Simulation summary

We ran GGA-PBE on the (010) surface of Mg2STe [Cm] (6.5 Å film) and found that its ionization potential (IP) is 5.58 eV.
When Ge substituting for B in a sheet of BP (1 in 16) is calculated with GGA-PBE (remark: doubtful), the ionization potential (IP) is 5.01 eV.